Simulation summary

DFT-PBEsol run on vanadium gallium carbide (V2GaC) [R-3m, #166], (11-20) surface plane, t_film = 7.3 Å finished: D(E) averaged from about 0.2 eV below to about 0.2 eV above EF = 0.772 states/eV per atom
HSEsol run on ScTlGeCl6(11-20) surface [P312, #149], t_film = 10.0 Å finished: ionization energy = 7.3 eV
rev-vdW-DF2 run on strontium germanide (Sr5Ge3) [I4/mcm, #140], substitutional Si impurity at the Ge site (Si_Ge) (8-fold site), sublattice concentration 1/12 (remark: doubtful: it includes the strain energy of another functional's geometry) finished: substitution energy = 0.7 eV
DFT-r2SCAN run on Ir-Zn-Al-Ga compound Ir6Zn3AlGa2 [Cmmm, #65] finished: enthalpy of formation = -0.5 eV per atom